Computed values

rock-salt strontium selenide | r2SCAN+rVV10 | valence-band separation E_v1 − E_v2 0.00 eV
Li5SbS4 [Immm] | r2SCAN | CBM effective mass 0.51 mₑ
monoclinic CsAgScCl5 [C2/c] | r2SCAN+rVV10 | CBM effective mass 1.50 mₑ
orthorhombic Pa2S3 [Pnma] | r2SCAN | nearest-neighbour bond length d(Pa–S) 2.77 Å
Pd3Te2Se6 [R-3] | r2SCAN | mean Bader effective charge Q_B of Pd 0.11 e | mean Bader effective charge Q_B of Te 0.23 e | mean Bader effective charge Q_B of Se -0.13 e
K3Sb2Cl9 [P-3m1] | r2SCAN+rVV10 | electric field gradient V_zz at Sb -4.76 ×10²¹ V/m² | quadrupole asymmetry parameter for antimony 0.00 | magnitude of e²qQ/h at the Sb site 62.5 MHz | highest ν_NQR(Sb) 18.8 MHz
orthorhombic TlBa2Ca3Cu4O11 [Pmm2] | r2SCAN | number of 6s electrons per thallium atom in filled states 0.9 | Tl 6s-band center vs. E_F (occupied states) -5.07 eV | number of 6p electrons per thallium atom in filled states 0.8 | Tl 6p-band center vs. E_F (occupied states) -2.32 eV | number of 5p electrons per barium atom in filled states 5.9 | Ba 5p-band center vs. E_F (occupied states) -10.56 eV
Sr2Ni5Zn5 [Pmmm] | r2SCAN | volume per atom 16 Å^3/atom